First-principles data

1. Ge₆SnSe₈, ultrathin sheet: BEEF-vdW CBM depth below vacuum 4.91 eV
2. Mg4CdTe5 (space group R3m), (11-20) surface, 4.6 Å film: HLE16 CBM depth below vacuum 3.60 eV
3. strontium orthosilicate (space group P2₁/m), (110) surface, 7.7 Å thick layer: r2SCAN CBM depth below vacuum 0.74 eV
4. YInI6, neutral Y-on-In antisite in a sheet, 32-atom cell: r2SCAN CBM depth below vacuum 4.58 eV
5. In₂Al₃N₅ (space group C2), (100) surface, 7.3 Å thick layer: PBEsol CBM depth below vacuum 3.63 eV
6. Hf5S7Se3 (space group Cm), sheet, 1 layer: PBEsol CBM depth below vacuum 5.17 eV
7. GaAl₃BAs₅ (space group Imm2), (100) surface, 7.7 Å thick layer: PBEsol CBM depth below vacuum 4.59 eV
8. GeSiO₄ (space group Cmmm), (010) surface, 6.1 Å thick layer: r2SCAN CBM depth below vacuum 4.99 eV
9. TlCdInBr₆ (space group P312), (112̄0) surface, 10.5 Å thick layer: LDA CBM depth below vacuum 4.26 eV
10. AsP, Ge substituting for As in a sheet, 6.25% Ge: LDA CBM depth below vacuum 5.01 eV
11. CaMgP2Se6 (space group R3), sheet, 4 layers: r2SCAN+D3(BJ) CBM depth below vacuum 4.01 eV
12. Sr2Bi2O2Se3 (space group C2/m), (010) surface, 8.1 Å film: PBEsol CBM depth below vacuum 3.04 eV
13. HfTiSe₄, ultrathin sheet: SCAN CBM depth below vacuum 5.38 eV
14. Pt₂S₃Se (space group C2/m), ultrathin sheet, 1 ML: LDA CBM depth below vacuum 4.75 eV
15. SrScCuTe₃ (space group P2₁/m), (010) surface, 10.5 Å thick layer: LDA CBM depth below vacuum 4.29 eV
16. AgCdInSe₃ (space group Cm), (010) surface, 8.5 Å thick layer: r2SCAN CBM depth below vacuum 4.32 eV
17. Ca₄GeS₅, (100) slab, ~9 Å thick, indexed on the ordered crystal's axes, outermost Ca replaced by Pb: AM05 CBM depth below vacuum 2.43 eV
18. Ba₂NiB₂O₆ (space group C2/m), (010) surface, 7.9 Å thick layer: HSE06 CBM depth below vacuum 2.28 eV
19. MgCdSSe (space group Pm), (010) surface, 18.7 Å film: mBEEF CBM depth below vacuum 3.87 eV
20. strontium tellurate (space group C2/c), (001) surface, 4.1 Å thick layer: r2SCAN CBM depth below vacuum 3.84 eV
21. Ag₂HgSI₂ (space group Cmc2₁), (100) surface, 13.6 Å thick layer: LDA CBM depth below vacuum 4.55 eV
22. Tl2ZrBr6 (space group R-3), sheet, 2 layers: HSE06 CBM depth below vacuum 3.70 eV
23. TiGeTe₄, neutral Te_Ti center in a sheet, 36-atom supercell: r2SCAN (remark: doubtful) CBM depth below vacuum 4.07 eV
24. Sr₂Zn₃O₅, (010) slab, ~8 Å thick, indexed on the ordered crystal's axes, outermost Zn replaced by Hg: LDA CBM depth below vacuum 4.21 eV